Computed values

## CuK<sub>2</sub>P (Cmcm), neutral Cu<sub>i</sub> defect, vs. pure elements, 32 atoms/cell
HSE06 results
remark: doubtful: it includes the strain energy of another functional's geometry
formation energy: 2.7 eV

## Al<sub>2</sub>ZnSe<sub>3</sub>Te (P1), neutral Zn<sub>Se</sub> defect (site 3 of 3), vs. pure elements, 35 atoms/cell
WC results
remark: doubtful: it includes the strain energy of another functional's geometry
formation energy: 3.6 eV

## Zn<sub>10</sub>Cu<sub>2</sub>Mg (P-1), neutral V<sub>Zn</sub> defect (14-fold site), vs. pure elements, 26 atoms/cell
r2SCAN results
formation energy: 0.4 eV

## ordered GaP<sub>0.75</sub>Sb<sub>0.25</sub> (R3m), neutral V<sub>P</sub> defect (site 2 of 3), vs. pure elements, 32 atoms/cell
PBEsol results
remark: doubtful
formation energy: 2.7 eV

## ordered In<sub>0.625</sub>Al<sub>0.375</sub>As (Pm), neutral V<sub>Al</sub> defect (site 3 of 3), vs. pure elements, 32 atoms/cell
r2SCAN results
remark: doubtful: it includes the strain energy of another functional's geometry
formation energy: 4.2 eV

## Mg5LaY2 (I4/mmm), neutral B interstitial, 40-atom cell, from the pure elements
LDA results
remark: doubtful: it includes the strain energy of another functional's geometry
formation energy: 0.2 eV

## FrMnO6At (P312), neutral Mn interstitial, 27-atom cell, from the pure elements
HSE06 results
remark: not the ground state; doubtful: it includes the strain energy of another functional's geometry
formation energy: 0.6 eV

## InBaO<sub>3</sub> (Pm-3m), neutral V<sub>Ba</sub> defect, vs. pure elements, 35 atoms/cell
r²SCAN+SOC results
remark: doubtful: it includes the strain energy of another functional's geometry
formation energy: 10.4 eV

## Ag9Cu (Pmmm), neutral Ag vacancy (site 5 of 5), 40-atom cell, Cu-rich
r2SCAN results
formation energy: 0.9 eV

## Sn2GeSi9 (Pmm2), neutral Si-on-Ge antisite, 48-atom cell, from the pure elements
PBEsol results
formation energy: 0.0 eV

## GaBNP (P3m1), neutral B-on-Ga antisite, 36-atom cell, from the pure elements
PBEsol results
formation energy: 0.8 eV

## TiMnGaC (P-6m2), neutral Ti vacancy, 32-atom cell, from the pure elements
r²SCAN+rVV10 results
remark: doubtful: it includes the strain energy of another functional's geometry
formation energy: 3.8 eV

## CuAu-I-type GaAs<sub>0.5</sub>Sb<sub>0.5</sub>, neutral As<sub>Ga</sub> defect, vs. pure elements, 32 atoms/cell
PET-OMAD-S+D3(BJ) (machine-learned potential) results
formation energy: 1.5 eV

## Al<sub>3</sub>GaCu<sub>4</sub>Y<sub>2</sub> (P-4m2), neutral Al<sub>Y</sub> defect, vs. pure elements, 30 atoms/cell
HSE06 results
remark: doubtful: it includes the strain energy of another functional's geometry
formation energy: 3.1 eV

## NbTeBr<sub>3</sub> (P2/c), neutral V<sub>Te</sub> defect, vs. pure elements, 40 atoms/cell
PET-OMat-S+D3(BJ) (machine-learned potential) results
formation energy: 0.8 eV

## AlV<sub>2</sub>N (P6<sub>3</sub>/mmc), neutral Va<sub>Al</sub> defect, vs. pure elements, 32 atoms/cell
r²SCAN+D3(BJ)-ATM results
formation energy: 2.8 eV

## Mo<sub>3</sub>TiHf<sub>2</sub>N<sub>6</sub> (P1), neutral V<sub>N</sub> defect (site 1 of 2), vs. pure elements, 36 atoms/cell
PBEsol results
formation energy: 3.4 eV

## Sr2PtZn3Ge4 (P-4m2), neutral Pt-on-Ge antisite (site 1 of 3), 30-atom cell, from the pure elements
PBEsol results
formation energy: -0.6 eV

## ScZn2 (P63/mmc), neutral Sc-on-Zn antisite (12-fold site), 36-atom cell, Zn-rich
LDA results
remark: doubtful: it includes the strain energy of another functional's geometry
formation energy: 1.5 eV

## Al<sub>2</sub>Ga<sub>6</sub>N<sub>3</sub>As<sub>5</sub> (P1), neutral V<sub>N</sub> defect (site 1 of 3), vs. pure elements, 32 atoms/cell
r2SCAN results
formation energy: 1.8 eV

## InGa3P2As2 (Amm2), neutral Ga vacancy (site 1 of 2), 32-atom cell, from the pure elements
r²SCAN+D3(BJ)-ATM results
remark: doubtful
formation energy: 4.0 eV

## Sn<sub>4</sub>InPd<sub>3</sub>La<sub>2</sub> (P-4m2), neutral V<sub>Sn</sub> defect (site 3 of 3), vs. pure elements, 30 atoms/cell
PBEsol results
formation energy: 1.1 eV

## Ga<sub>7</sub>NP<sub>2</sub>As<sub>4</sub> (P1), neutral V<sub>Ga</sub> defect (site 5 of 7), vs. pure elements, 28 atoms/cell
r²SCAN+D3(BJ)-ATM results
formation energy: 4.3 eV

## AlGa<sub>2</sub>InP<sub>4</sub> (P3m1), neutral V<sub>Ga</sub> defect (site 1 of 2), vs. pure elements, 32 atoms/cell
LDA results
remark: doubtful: it includes the strain energy of another functional's geometry
formation energy: 4.3 eV